Simulation summary

GGA-PBEsol predicts that ordered Hf1.5Ti2.5Zn (space group Amm2, no. 38) has a calculated band gap of 0.00 eV.
r²SCAN gives K3ClBr2 (space group P-3m1) a formation energy of -2.13 eV/atom.
r2SCAN+D3(BJ) predicts that InSbSe3 (space group P3m1, no. 156) has a volume of 26.4 Å³/atom.
r²SCAN gives Ta3W3Mo2 (space group Immm, no. 71) (uniaxial strain ε = -2.4% along [001]) a density of states within about 0.2 eV of the Fermi level of 0.468 states/eV per atom, an energy relative to the unstrained cell of 8.853 meV/atom and a uniaxial stress, positive in tension of -6.989 GPa.
r²SCAN gives FeGa5 (space group I4/mcm, no. 140) a transverse speed of sound in a polycrystal of 2.514 km/s and an elastic Debye temperature of 331.0 K.
r²SCAN predicts that Ba6Bi3Se2 (space group I4/mmm, no. 139) has a density of states within about 0.4 eV of the Fermi level of 0.331 states/eV per atom.
DFT-LDA gives NiAs-type MoN (space group P63/mmc) (+3.6% shear strain between [11-20] and [1-100]) a density of states within about 0.2 eV of the Fermi level of 0.456 states/eV per atom, a mean Fermi velocity of 7.051 10⁵ m/s, an energy relative to the unstrained cell of 7.728 meV/atom and a shear stress of 7.193 GPa.
GGA-PBEsol predicts that Fe2Co3Ga (space group P-3m1, no. 164) (biaxially strained by +2% in the (0001) plane) has a volume of 11.4 Å³/atom.
r²SCAN gives InB3N4 (space group Amm2, no. 38) (biaxially strained by +1.5% in the (010) plane) (remark: doubtful: two programs disagree under PBEsol) a mean electron effective mass of 0.39 m_e.
MACE-MPA-0 (machine-learned potential) predicts that PtNi2CuRu4 (space group P4mm, no. 99) has a lowest optical phonon at the zone centre (negative if imaginary) of 67.18 cm⁻¹.
r²SCAN gives BaInAlF6 (space group P312, no. 149) a formation energy of -3.44 eV/atom.
r2SCAN+D3(BJ) predicts that Ga7AlTe8 (space group P3m1) has a calculated smallest direct gap of 1.220 eV.